{"formula": "tetragonal YLuPBiO8", "sg": "I-4m2", "xc": "DFT-PBEsol", "enthalpy of formation [eV/atom]": -2.4}
{"formula": "rhombohedral TaAg3S3Se", "sg": "R3m", "xc": "rMS-RPBEl", "V/N [Å³ per atom]": 29}
{"formula": "tetragonal SnIn", "sg": "P4/mmm", "case": "+2% [100] uniaxial strain, lateral dimensions fixed", "xc": "r2SCAN+SOC", "remark": "doubtful", "strain energy per atom [meV/atom]": 2.858}
{"formula": "η-Ti3N2", "xc": "PET-OMat-S (machine-learned potential)", "V/N [Å³ per atom]": 11}
{"formula": "trigonal SiP", "sg": "P-3m1", "case": "biaxially strained by -1% in the (0001) plane", "xc": "rev-vdW-DF2", "strain energy per atom [meV/atom]": 2.423, "mean biaxial stress (tension positive) [GPa]": -1.891}
{"formula": "orthorhombic SnTe", "sg": "Pnma", "case": "at 4 GPa", "xc": "rVV10", "remark": "without LO-TO splitting", "highest optical phonon frequency at Γ [cm^-1]": 137}
{"formula": "tetragonal PdPtCa2", "sg": "P4/mmm", "xc": "DFT (LDA)", "V/N [Å³ per atom]": 19}
{"formula": "Sc3CdGa2", "sg": "P4/mmm", "xc": "GAM", "V/N [Å³ per atom]": 20}
{"formula": "ScMg3AlO6", "sg": "R3m", "xc": "GAM", "hole eff. mass (directional harmonic avg.) [m0]": 1.330}
{"formula": "rhombohedral MgBaTe2", "sg": "R-3m", "xc": "PET-MAD-S 1.6 (machine-learned potential)", "elastic constant C44 [GPa]": 24.38, "VRH Poisson's ratio": 0.291, "v_L (polycrystal) [km/s]": 3.639, "transverse elastic wave velocity in the polycrystal [km/s]": 1.975, "elastic-constant Debye temperature T_D [K]": 202.6}
{"formula": "rhombohedral GaNiCu3Zr", "sg": "R3m", "xc": "PET-OMat-S (machine-learned potential)", "B_0 [GPa]": 136}
{"formula": "orthorhombic CdMg2Se3", "sg": "Cmc21", "xc": "DFT-r2SCAN", "theoretical density [g/cc]": 4.062, "mean nearest-neighbour (NN) spacing [angstrom]": 2.586, "lattice constant a [angstrom]": 12.77, "lattice parameter b [angstrom]": 7.372, "lattice parameter c [angstrom]": 6.913, "average distance from Cd to its 4 nearest neighbors [angstrom]": 2.660}
{"formula": "monoclinic Ni3Ti2", "sg": "C2/m", "case": "with the lattice vectors of Ti2Pt3", "xc": "AM05", "electronic density of states near the Fermi level (within about 0.2 eV) [states/eV per atom]": 1.171}
{"formula": "HfMoS3Te", "sg": "P3m1", "xc": "DFT-r2SCAN", "calculated band gap E_g [eV]": 0.0}
{"formula": "cubic RhTiP", "sg": "F-43m", "xc": "vdW-DF", "enthalpy of formation [eV/atom]": -0.9}
{"formula": "W3Mo2C5", "sg": "P-6m2", "xc": "DFT-HSE06", "lowest q = 0 optical phonon frequency ν_opt (minus sign if imaginary) [cm^-1]": 104.1}